Simulation summary

DFT-r2SCAN run on SrCu2S2 in I4/mmm finished: gap slope with pressure = -22.7 meV/GPa, calculated gap slope with log volume = 1.75 eV, calculated least direct gap slope with log volume = 1.41 eV, hydrostatic bulk modulus = 77.0 GPa